compound	space group	system	theory	remark	result
LiVO$_2$(TeO$_3$)	P2$_1$2$_1$2$_1$, #19	$\mathrm{Te_{V}}$	r2SCAN with HSE06 band edges	-	emission bandwidth at 300 K for electron capture by a center of charge 0 0.71 eV
xenotime-type scandium arsenate	-	$\mathrm{Si_{As}}$	r2SCAN with HSE06 band edges	further charges may be stable	emission bandwidth at 300 K for electron capture by a center of charge 0 0.71 eV
ordered W$_{0.5}$Mo$_{0.5}$Se$_2$	P$\bar{6}$m2, #187	$\mathrm{Re_{Mo}}$	r2SCAN+rVV10 with HSE06 band edges	-	emission bandwidth at 300 K for hole capture by a center of charge 0 0.25 eV
La$_3$CuSiS$_7$	P6$_3$, #173	$\mathrm{V_{Cu}}$	r2SCAN with HSE06 band edges	further charges may be stable	emission bandwidth at 300 K for electron capture by a center of charge 0 0.31 eV
Rb2Li2SiO4	P-1	N on O's site, site 2i at 0.14 0.36 0.61	r2SCAN with HSE06 band edges	-	emission bandwidth at 300 K for hole capture by a center of charge -1 0.73 eV
OsSbSe	P2$_1$/c, #14	$\mathrm{V_{Se}}$	r2SCAN with HSE06 band edges	further charges may be stable	emission bandwidth at 300 K for hole capture by a center of charge -2 0.19 eV
wurtz-stannite Cu$_2$MgSiSe$_4$	-	$\mathrm{P_{Si}}$	HSE06 hybrid DFT	-	emission bandwidth at 300 K for hole capture by a center of charge 0 0.33 eV
W$_3$Se$_4$S$_2$	P$\bar{6}$m2, #187	$\mathrm{V_{S}}$	r2SCAN+rVV10 with HSE06 band edges	further charges may be stable; The perfect crystal gains by a distortion that a defect or a carrier set off in another calculation, so it is probably unstable at 0 K, and these numbers are for the undistorted form	emission bandwidth at 300 K for hole capture by a center of charge -1 0.17 eV
SrMg$_3$SiN$_4$	I4$_1$/a, #88	$\mathrm{Li_{Mg}}$, on the 16f position with (x, y, z) = (0.02, 0.41, 0.56)	r2SCAN with HSE06 band edges	further charges may be stable	emission bandwidth at 300 K for electron capture by a center of charge 0 0.52 eV
BaS2	C2/c	P on S's site	r2SCAN+rVV10 with HSE06 band edges	-	emission bandwidth at 300 K for hole capture by a center of charge -1 0.41 eV
scheelite-type strontium molybdate	I4$_1$/a, #88	$\mathrm{La_{Sr}}$	r2SCAN with HSE06 band edges	further charges may be stable	emission bandwidth at 300 K for hole capture by a center of charge 0 0.69 eV
Sr$_6$SeS$_5$	C2/m, #12	$\mathrm{V_{Sr}}$, crystallographic position 8j, x/a = 0.25, y/b = 0.33, z/c = 0.75	r2SCAN+rVV10 with HSE06 band edges	-	emission bandwidth at 300 K for electron capture by a center of charge -1 0.39 eV
Sr$_3$AlSb$_3$	Cmce, #64	$\mathrm{Co_{Al}}$	r2SCAN+rVV10 with HSE06 band edges	-	emission bandwidth at 300 K for electron capture by a center of charge 0 0.23 eV
Ta2Ni3S8	Pbam	Ni on Ta's site	r2SCAN with HSE06 band edges	-	emission bandwidth at 300 K for electron capture by a center of charge +1 0.34 eV
ordered In$_{0.5}$Al$_{0.5}$P	P$\bar{4}$m2, #115	$\mathrm{Cr_{In}}$	r2SCAN with HSE06 band edges	-	emission bandwidth at 300 K for hole capture by a center of charge -1 0.22 eV
BiZn$_2$VO$_6$	P$\bar{1}$, #2	$\mathrm{v_{Zn}}$, crystallographic site 2i, (x, y, z) = (0.28, 0.91, 0.59)	r2SCAN with HSE06 band edges	further charges may be stable	emission bandwidth at 300 K for electron capture by a center of charge -1 0.56 eV